[r2SCAN ΔSCF on r2SCAN+rVV10 geometries] bare Ge(100), with buckled dimers (p(2×2)), surface Ge atom (bonded to 3 Ge, and to Br of the adsorbate; 0.5 Å below the adsorbate-free surface's top heavy atom; one of 2 alike) beside reacted Br2 (split into 2 × Br (on Ge)), coverage 0.78 per nm² (remark: its lab check passed, but had no case like this; a 3p hole stands in for the 3d one; other products may be lower): EB(Ge 3d5/2) (adsorbate-free surface E_vac = 0, calibrated to one experimental line) = 34.19 eV, germanium 3d5/2 core-electron binding energy shift (ΔCEBE) from the same level in the substrate = 0.39 eV, initial-state term of ΔEB(Ge 3d5/2) relative to the substrate line = 0.25 eV, Ge 3d5/2 XPS shift due to final-state effects, measured from the substrate's own peak = 0.14 eV